Calculated properties

amorphous ternary oxide containing gallium and zinc in a mole ratio of 2 to 1, O atom (bonded to 2 Ga and 1 Zn; 3.19 Å from the defect) at interstitial H (charge +1; as a hydroxyl; nearest metals Ga at 2.3 Å, Ga at 2.5 Å, Ga at 2.5 Å, Ga at 2.7 Å and Zn at 2.8 Å) / DFT (r2SCAN) (remark: not checked against measurements; a learned potential made the glass; includes a lasting rearrangement of the glass; without the cell's charged background, about 0.2 eV higher per unit of positive charge; with the core hole its sign may differ) / initial-state ΔBE(O 1s) vs. the O mean in the defect-free film 0.08 eV / O 1s BE shift (initial state only, same atom, defective minus pristine) -0.03 eV
bare Ir(111), Ru atom (in O3Ru; bonded to 3 O, and to Ir of the surface) of the adsorbed product of the step RuO4 → RuO3* + O*, coverage 0.98 per nm² / r²SCAN on r²SCAN+rVV10 geometries (remark: the product may have lower forms) / Bader charge on Ru in the ground state 1.48 e / QTAIM charge of Ru in the presence of the core hole, including the hole's charge 1.05 e / Bader electrons gained by the adsorbate upon core-hole creation (overestimates the charge transfer) 1.14
ScAl [Pm-3m], Na-on-Al substitution (Na_Al) / RPBE on r²SCAN geometries (remark: not checked against measurements) / dissolution energy of Na with elemental bulk Na and Al as reference states 1.75 eV
NH2/NH-terminated β-Si3N4(0001) (6.0 NH2 nm⁻², 6.0 NH nm⁻²), band of the rock of CH3 bonded to N (the lower in wavenumber of 2 such; one mode per cell) at the reacting site after the step N-Hf(NH2)(NEtMe)2* + NH3 → N-Hf(NH2)2(NEtMe)* + HNEtMe (earlier: Hf(NEtMe)4 binds at N-H and loses NEtMe as HNEtMe, then NH3 replaces the grafted group's NEtMe with NH2, releasing HNEtMe), 1.5 nm² cell / r²SCAN+rVV10 (remark: the product may have lower forms) / portion of the band attributable to the stated motion 67 %
cubic diamond (carbon), Al substitutional next to a Sn substitutional (Al_C–Sn_C), charge +1, atom: C with 3 C at 1.50 to 1.61 Å, 1 Al at 1.80 Å and 1 Sn at 2.37 Å, 1.8 Å from the defect / HSE06 ΔSCF on r²SCAN geometries (remark: such values missed their lab check; one k-point can split like atoms by about 0.3 eV) / change in carbon 1s binding energy from its perfect-crystal value -0.35 eV
reaction AlH3(N(CH3)3)* → AlH3* + N(CH3)3* on Al/Co-terminated CoAl(110) precovered with 14.3 Al per nm², 0.91 nm² cell / harmonic transition-state theory on optB88-vdW//rev-vdW-DF2 (remark: the same calculation in rev-vdW-DF2 missed its lab check on clean surfaces' barriers; may be too fast, as any rise to the separated fragments isn't counted) / log₁₀ of the forward rate constant kf (s⁻¹) at 200 °C 7.2 / log₁₀ of the forward rate constant kf (s⁻¹) at 300 °C 8.4 / log₁₀ of the forward rate constant kf (s⁻¹) at 400 °C 9.3 / base-10 logarithm of the reactive sticking coefficient at 300 °C 0.0
Co [P63/mmc], under a constant hydrostatic pressure of 8 GPa, in shear on (0001) along [1-100], other stresses relaxed, stress and strain counted from the hydrostatic state / DFT (PBEsol) / interatomic distance of the Co-Co neighbours stretched most by the load at 0% strain in shear 2.415 angstrom / interatomic distance of the Co-Co neighbours stretched most by the load at 1.4% strain in shear 2.432 angstrom / interatomic distance of the Co-Co neighbours stretched most by the load at 3.5% strain in shear 2.460 angstrom / interatomic distance of the Co-Co neighbours stretched most by the load at 7% strain in shear 2.524 angstrom / interatomic distance of the Co-Co neighbours stretched most by the load at 8.8% strain in shear 2.569 angstrom / interatomic distance of the Co-Co neighbours stretched most by the load at 9.6% strain in shear 2.594 angstrom
copper [Fm-3m], cobalt impurity atom on the (100) facet, unreconstructed, with the step along [011], on the vicinal (9 -1 1) surface with terraces 11.4 Å wide, one Co per 7.6 Å of step, with Co attached to the step as an adatom / DFT (PBEsol) / height relative to the unrelaxed step edge -0.21 angstrom / signed horizontal distance from the ideal, unrelaxed step edge (downhill positive) 2.43 angstrom / nearest Co–Cu separation 2.35 angstrom
second intermediate in the aqueous cleavage of the Si-N bond of Si(NHSiH3)(OH)2-NHSiH3 (a cluster model of silicon nitride) by HO2⁻ (keeping its O-O bond), 3 further explicit waters, etchant at 1 mol/L, associative path; at this point: adduct / ωB97M-V/SMD//B3LYP-D4 / WBI of the Si–N bond to the leaving group 0.34 / intrinsic atomic orbital (IAO) charge on the Si center 1.79 e / IAO partial charge of the leaving nitrogen atom -0.94 e
chlorinated α-Al2O3(0001) surface: 5.1 terminal Cl per nm², 5.1 bridging OH per nm², reaction O-H* + SiH2Cl2 → O-SiH2Cl* + HCl (first ligand exchange), 1.37 nm² cell / transition-state theory on HSE06-D3(BJ)//r²SCAN+rVV10 (remark: r2SCAN+rVV10 missed its lab check on barriers) / base-10 logarithm of the forward reaction rate constant (s⁻¹) from the adsorbed complex at 300 °C -6.5 / base-10 logarithm of the forward reaction rate constant (s⁻¹) from the adsorbed complex at 400 °C -3.9
bare GaN(10-10), band of the skeletal bend at N bonded to two C and Ga (mixed with the Ga-N stretch of N bonded to two C and Ga; skeletal bend at Ga bonded to four N; one mode per cell) at the reacting site after the step SiMe3(NMe2) → SiMe3* + NMe2*, 1.0 nm² cell / rev-vdW-DF2 (remark: not checked against measurements; the product may have lower forms) / per-cell infrared absorption intensity for light polarized normal to the surface 2.7 km/mol
Mo [Im-3m], cleavage through a sheet of Ir on Mo sites in the (100) plane, 2.52 Ir per nm² or 1 per 4 primitive cells of the plane, neutral cell, cut between atomic planes 1.58 Å apart / RPBE on rescaled r²SCAN geometries (remark: not checked against measurements; may be of another magnetic state) / energy per unit cross-sectional area to cleave into two relaxed surfaces 5.35 J/m²
Ga2O3 in the amorphous state, O atom (of a hydroxyl; neighbours Ga at 1.92 Å (which has 5 O), Ga at 1.96 Å (3 O); H at 0.976 Å; 0.98 Å from the defect) at interstitial H (charge -1; as a hydroxyl; nearest metals Ga at 2.4 Å, Ga at 2.5 Å, Ga at 2.7 Å, Ga at 2.9 Å and Ga at 3.2 Å) / LAK on r²SCAN geometries (remark: such values missed their lab check; a learned potential made the glass; metals trap two of the electrons; includes a lasting rearrangement of the glass; the sign means little, as η is near 1) / ¹⁷O quadrupole coupling C_Q (eQV_zz/h) 6.17 MHz / asymmetry ηQ of the quadrupole coupling tensor 0.93
the reaction TaHCp2(NH)* → TaHCp2* + NH* on N-terminated ε-TaN(10-11) / rev-vdW-DF2 / TS Ta···N distance (bond cleavage) 2.79 angstrom / rigid-slab imaginary frequency at the first-order saddle point, given as a positive number 75 cm⁻¹ / q_ads(TS), net Bader charge -1.23 e / zero-point energy correction to the forward activation energy -0.04 eV
low-cristobalite SiO2(101) with 4.9 single silanol groups per square nanometre, reaction O-MoCl4* + H2O2 → O-MoCl3(OOH)* + HCl (co-reactant's ligand exchange; following O-H* + MoCl5 → O-MoCl4* + HCl; the grafted Mo is bonded to one O of the surface), 1.63 nm² cell / r²SCAN+rVV10 (remark: other bonds change too) / ΔE_ZPE of the overall reaction, from separated reactants to separated products -0.08 eV
amorphous InGaZnO4 of low density (4.75 g/cm³), H atom (neighbours In at 1.79 Å (which has 4 O), In at 2.16 Å (5 O); nearest O at 2.80 and 2.82 Å) at an O vacancy holding one H (charge 0; as H on metal; the missing O was bonded to 2 In, 1 Ga and 1 Zn; nearest metals In at 1.9 Å, In at 2.5 Å, Zn at 2.6 Å, Ga at 2.9 Å and Zn at 3.4 Å) / LAK on r²SCAN geometries (remark: a learned potential made the glass; it may ionize in a larger cell; this form is never the stable one in HSE06) / s-channel spin population in the atom's projector augmented-wave sphere 0.003 electrons
Al(C2H5)2(acac) adsorbed on Al-terminated NiAl(100), acac: acetylacetonate / r²SCAN+rVV10//rev-vdW-DF2 (remark: the same calculation in rev-vdW-DF2 missed its lab check on binding energies) / Gibbs adsorption energy within the harmonic approximation at 200 °C and 10 Pa -1.98 eV / Gibbs adsorption energy within the harmonic approximation at 300 °C and 10 Pa -1.65 eV / Gibbs adsorption energy within the harmonic approximation at 400 °C and 10 Pa -1.32 eV
the reaction AlCpCl2* → AlCl2* + (Cp)* on Al-terminated Ni2Al3(10-11) / harmonic transition-state theory on optB88-vdW//rev-vdW-DF2 (remark: the same calculation in rev-vdW-DF2 missed its lab check on barriers) / log₁₀ of the forward rate constant kf (s⁻¹) at 200 °C 8.5 / log₁₀ of the forward rate constant kf (s⁻¹) at 300 °C 8.9 / log₁₀ of the forward rate constant kf (s⁻¹) at 400 °C 9.2 / common logarithm of the rate constant of the back reaction in s⁻¹ per site, at 300 °C and unit coverages 7.2 / base-10 logarithm of the reactive sticking coefficient at 300 °C 0.0
bare m-ZrO2(001), etch step *Zr + *OH + HBr(g) → *Zr-Br + H2O(g) (HBr turning OH into H2O; once the site has reacted with 1 HBr), 1.07 nm² cell / rev-vdW-DF2//r²SCAN+rVV10 (remark: not checked against measurements; a lower path may exist; other bonds change too; the barrier may be largely the molecule's release from another site; the path doesn't form the gaseous product; the surface is metastable, as it has a lower form) / ΔE‡_rev (adsorbed products → TS) 1.54 eV / maximum energy increase from any state to any later state along the reaction path, counting desorption 1.17 eV
amorphous indium gallium zinc oxide with an atomic ratio of In:Ga:Zn = 1:1:2, O atom (bonded to 2 In and 2 Zn; 3.30 Å from the defect) at an O vacancy holding one H (charge +1; as H on metal; the missing O was bonded to 1 In, 1 Ga and 2 Zn; nearest metals Ga at 1.8 Å, Zn at 2.2 Å, In at 2.5 Å, Zn at 2.9 Å and Ga at 3.2 Å) / DFT (r2SCAN) (remark: such values missed their lab check; a learned potential made the glass) / ¹⁷O quadrupole coupling C_Q (eQV_zz/h) -4.64 MHz / asymmetry ηQ of the quadrupole coupling tensor 0.52
N(CH3)2* dissociation into CH3NCH2* and H* on Si-terminated Mo3Si(110) with 14.8 preadsorbed N atoms per nm², 1.35 nm² cell / optB88-vdW//rev-vdW-DF2 (remark: the same calculation in rev-vdW-DF2 missed its lab check on clean surfaces' barriers; the surface itself rearranges; the layer rearranges into a lower form than its reference; the layer has a lower arrangement that the search missed; counts from the reactant's rearranged layer; may include a further rebuilding of the surface) / activation barrier relative to the adsorbed reactant 1.16 eV
cubic scandium oxide, O vacancy (V_O), net spin 0 μB at charge +2 and 1 μB at charge +1 / HISS (remark: this method missed its lab check) / ε(2+/+) − Ev 4.01 eV / Ec − ε(2+/+) 2.64 eV
hydroxylated monoclinic HfO2(-111) surface (2.3 terminal OH/nm², 2.3 bridging OH/nm²), O atom (in C4FeO4; bonded to C; one of 2 alike) of the adsorbed product of the step Fe(CO)5 → Fe(CO)4* + CO, coverage 0.76 per nm² / r²SCAN ΔSCF on r²SCAN+rVV10 geometries (remark: its lab check passed, but had no case like this; the product may have lower forms) / initial-state contribution to the O 1s core-level shift relative to the substrate peak 2.49 eV
copper dialuminide [I4/mcm], C16 structure, in shear on (110) along [1-11], other stresses relaxed / DFT (r2SCAN) / interatomic distance of the Al-Al neighbours stretched most by the load at 17.5% strain in shear 3.436 angstrom / interatomic distance of the Al-Al neighbours stretched most by the load at 18.4% strain in shear 3.457 angstrom / interatomic distance of the Al-Al neighbours stretched most by the load at 19.2% strain in shear 3.488 angstrom / interatomic distance of the Al-Al neighbours stretched most by the load at 21% strain in shear 3.540 angstrom / interatomic distance of the Al-Al neighbours stretched most by the load at 22.8% strain in shear 3.581 angstrom / interatomic distance of the Al-Al neighbours stretched most by the load at 24.5% strain in shear 3.618 angstrom